Computed values

| Crystal | Space group | Theory | Remark | Computed VBM–CBM gap [eV] |
|---|---|---|---|---|
| Zr<sub>3</sub>Pd<sub>3</sub>GeSi<sub>2</sub> | Imm2, #44 | HSE06 hybrid DFT | - | 0.96 |
| Cu3Au-type TiIr<sub>3</sub> | - | AM05 | - | 0.00 |
| cerium gallate | Pnma | HSE06 hybrid DFT | doubtful | 3.22 |
| HfPd<sub>2</sub>O<sub>6</sub> | P-31m, #162 | SCAN | - | 1.62 |